First-principles data

[PBEsol at r2SCAN's lattice] bixbyite In2O3 in Ia-3, P on In's site, charge +2, C2 symmetry: mean distance from P to 4 O neighbours (for the defect's P) = 1.585 Å
[ωB97M-V without VV10//ωB97X-D3(BJ)] gaseous Ni(OAc)2, name: bis(acetato)nickel (remark: a ground state's spin is unsure): dipole moment = 0.12 D
[r2SCAN] an extra Zn atom in amorphous TaN, relaxed from the largest voids, mean over sites (remark: not checked against measurements; a learned potential made the glass; the glass settled further at some sites): solution energy (against bulk Zn) = 1.31 eV
[r2SCAN] Sn-substituted SiGe (F-43m, 0.926% Sn occupancy on the Si site, 2.2×10²⁰ cm⁻³), chemically ordered alloy, periodic neutral impurities, r2SCAN lattice of the undoped host, spin-orbit coupling neglected (remark: not checked against measurements): dopant scattering potential for electrons (rms matrix element times cell volume, between states 0.38 Å⁻¹ apart and 0.00 eV from the band edge) = 24 eV Å³